Simulation summary

| crystal | space group | case | functional | remark | ΔE_sub [eV] |
|---|---|---|---|---|---|
| AlCuRh₂ | P4/mmm, No. 123 | gallium at the aluminum position (Ga(Al)), 1 in every 8 substituted | AM05 | doubtful: it includes the strain energy of another functional's geometry | 0.58 |
| V2Ir3Al | P4/mmm | Zn substituting for Al, 1 in 4 | HSE06 hybrid DFT | - | 1.57 |
| TiVPt6 | P4/mmm | Ni substituting for Pt (next to 8 Pt and 4 V), 1 in 24 | MACE-MPA-0 (machine-learned potential) | - | 0.42 |
| Zn₂STe | R3m, No. 160 | phosphorus at the sulfur position (P(S)) (site 1 of 2), 1 in every 8 substituted | MACE-MPA-0 (machine-learned potential) | - | 1.05 |
| Nb₂HfCN₂ | I4mm, No. 107 | phosphorus at the carbon position (P(C)), 1 in every 5 substituted | r2SCAN+SOC | doubtful: it includes the strain energy of another functional's geometry | 1.66 |
| Sn₄Ag₃MgBa₂ | C222, No. 21 | bismuth at the tin position (Bi(Sn)) (site 1 of 3), 1 in every 12 substituted | HSE06 hybrid DFT | - | -0.12 |
| WRh3 | P63/mmc | Nb substituting for Rh, 1 in 18 | DFT-LDA | doubtful: it includes the strain energy of another functional's geometry | 0.49 |
| reidite (ZrSiO₄) | I4₁/a, No. 88 | arsenic at the oxygen position (As(O)), 1 in every 16 substituted | DFT (PBEsol) | - | 8.96 |
| stannite-type HgCu₂GeS₄ | - | bismuth at the sulfur position (Bi(S)), 1 in every 16 substituted | HSE06 hybrid DFT | doubtful: it includes the strain energy of another functional's geometry | 2.22 |
| In2PAs | Cm | Se substituting for P (site 1 of 4), 1 in 8 | r2SCAN+D4 | - | 0.22 |
| Sn3Ge5Si4 | Cm | Al substituting for Ge (site 5 of 5), 1 in 15 | vdW-DF2 | doubtful: it includes the strain energy of another functional's geometry | -0.39 |
| PdTa | P4/nmm, No. 129 | platinum at the palladium position (Pt(Pd)), 1 in every 16 substituted | HSE06 hybrid DFT | - | -0.66 |
| beta-ZnP2 | P21/c | Bi substituting for P (site 1 of 4), 1 in 32 | HSE06 hybrid DFT | doubtful: the cell isn't fully relaxed | 1.88 |
| Fe₅V₄Nb | P4/mmm, No. 123 | ruthenium at the iron position (Ru(Fe)) (14-fold site), 1 in every 20 substituted | r2SCAN meta-GGA | doubtful | -0.44 |
| Ga₂Os | Fddd, No. 70 | aluminum at the gallium position (Al(Ga)), 1 in every 24 substituted | r2SCAN+D3(BJ)+SOC | doubtful: it includes the strain energy of another functional's geometry | -0.63 |
| L12 Cu₃Au | Pm3̄m, No. 221 | nickel at the gold position (Ni(Au)), 1 in every 8 substituted | PET-OMat-S (machine-learned potential) | - | 0.29 |